Calculated properties

| Crystal | Space group | Case | Functional | Remark | Result |
|---|---|---|---|---|---|
| Al(NMe2)3 adsorbed on bare monoclinic ZrO2(-111) | - | non-dissociative adsorption, θ = 0.75 nm⁻² | ωB97M-V//r²SCAN+rVV10 | not checked against measurements; counts from the monomer, though the vapour can be largely dimers | adsorption energy E<sub>ads</sub> (negative = exothermic) -4.23 eV |
| hexagonal GeO<sub>2</sub> | - | Ti<sub>Ge</sub> center, total spin moment of 1 μB in the +1 charge state and 0 μB in the 0 charge state | HSE06 | the same atoms are lower as another defect | configuration coordinate displacement ΔQ for the +1/0 transition 2.54 amu^½ Å; largest single-atom relaxation between charge states +1 and 0 0.18 Å |
| amorphous InGaO_x (In/Ga = 1/5) | - | O atom (neighbours Ga at 1.83 Å (which has 4 O), Ga at 1.86 Å (4 O), In at 2.07 Å (5 O)), quenched structure 6, no defects | r²SCAN | not checked against measurements; a learned potential made the glass | initial-state O 1s core-level shift (CLS) from the mean O binding energy in the defect-free film -0.09 eV |
| α-Al2O3 | R-3c | Zr on Al's site next to Zr on Al's site, charge -2 | r²SCAN | such values missed their lab check | initial-state O 1s core-level binding-energy shift relative to the perfect crystal, averaged over 2 atoms 1.7 Å from the defect center -1.85 eV; initial-state O 1s core-level binding-energy shift relative to the perfect crystal, averaged over 2 atoms 2.6 Å from the defect center -1.22 eV; initial-state O 1s core-level binding-energy shift relative to the perfect crystal, averaged over 2 atoms 2.7 Å from the defect center -1.17 eV; initial-state O 1s core-level binding-energy shift relative to the perfect crystal, averaged over 2 atoms 3.1 Å from the defect center -1.24 eV; initial-state O 1s core-level binding-energy shift relative to the perfect crystal, averaged over 2 atoms 3.3 Å from the defect center -1.32 eV |